Computed values

r²SCAN run on orthorhombic Yb3Ni in Pnma, #62 finished: electrons per atom (filled shells, Yb 5d) = 1.7, band centre from the Fermi level (filled shells, Yb 5d) = -1.67 eV, electrons per atom (filled shells, Yb 4f) = 13.7, band centre from the Fermi level (filled shells, Yb 4f) = -0.32 eV, electrons per atom (filled shells, Ni 3d) = 8.9, band centre from the Fermi level (filled shells, Ni 3d) = -1.81 eV
r²SCAN run on Hf3Zr4 in P63/m finished: volume = 23 Å³/atom
r²SCAN run on rhombohedral Gd6IrO12 in R-3, #148 finished: field gradient Vzz (Gd) = -25.0 ×10²¹ V/m², field gradient's asymmetry (Gd) = 0.40, quadrupole coupling size (Gd) = 768 MHz, highest NQR line (Gd) = 394 MHz
r²SCAN+U+rVV10 shifted to the HSE06 gap run on CsCoRhCl6 in C2 finished: refractive index at 589 nm (along c) = 1.85, refractive index at 589 nm (along a) = 1.90, refractive index at 589 nm (along b) = 1.90
r²SCAN with spin–orbit coupling run on K3LiCr2Cl9 in P-3m1 finished: orbital moments (spins along [0.93 −0.93 1], Cr) = -0.025 μB, orbital moments (spins along [−0.54 0.54 1], Cr) = -0.019 μB
r²SCAN run on B11 TiAg finished: interband ε2 (3 eV) = 9.3, interband ε2 (5 eV) = 5.8
r²SCAN+U run on CrNbO4 in I-4m2 finished: quadrupole coupling size (Nb) = 63.6 MHz, highest NQR line (Nb) = 10.6 MHz
r²SCAN run on Th3P4-type U3As4 in I-43d, #220 finished: magnetic moment = 0.9 μB/atom [lab value: saturation moment per atom = 0.733 μB (Th3P4 type)]